Within PBEsol ΔSCF on r²SCAN+rVV10 geometries, a C atom (in a molecule with no bond to the surface; bonded to 3 H and Si; one of 3 alike) of intact adsorbed SiMe3(NMe2) on amorphous SiO2 with 4.1 OH groups/nm² (coverage 0.69 per nm²) (remark: not checked against measurements; one small patch, and a learned potential made the glass; the surface is metastable, as it has a lower form) is found to have a C 1s core-level shift (CLS) from the C site with 3 H and one Si as nearest neighbors in an isolated DMATMS molecule of -0.33 eV. Within RPBE ΔSCF on r²SCAN+rVV10 geometries, a C atom (bonded to 2 H and 2 C; one of 2 alike) of intact adsorbed tricarbonyl(1,3-cyclohexadiene)ruthenium on clean (0001) surface of ruthenium (coverage 0.99 per nm²) (remark: not checked against measurements; at best metastable, as a reacted form is lower; a charge-transfer final state, so the main line may lie higher) is found to have a core-level C 1s binding-energy shift (relative to C bonded to 2 H and 2 C in gaseous Ru(chd)(CO)3, after adding the adsorbate-free surface's work function) of -0.91 eV. Within PBEsol ΔSCF on r²SCAN+rVV10 geometries, a C atom (in C4H12NSi; bonded to 3 H and N; one of 2 alike) of the adsorbed product of the step SiMe2(NMe2)2 → SiMe2(NMe2)* + NMe2* on bare α-Al2O3(0001) (coverage 0.73 per nm²) (remark: not checked against measurements; the product may have lower forms) is found to have a C 1s binding energy shift relative to C bonded to 3 H and one N in gas-phase SiMe2(NMe2)2 of -0.33 eV.